Simulation summary

glassy Si42.86N57.14, S at the N position, ⟨…⟩ over sites / HSE06 (remark: this method failed its lab check in oxides; a learned potential made the glass) / E(-/0) - E_VBM 2.92 eV / E_CBM - E(-/0) 1.29 eV / E(-/+) - E_VBM 2.72 eV / E_CBM - E(-/+) 1.48 eV
glassy Hf33.33O66.67, O interstitial, ⟨…⟩ over sites / HSE06 (remark: this method failed its lab check; a learned potential made the glass) / E(2-/0) - E_VBM 1.84 eV / E_CBM - E(2-/0) 3.78 eV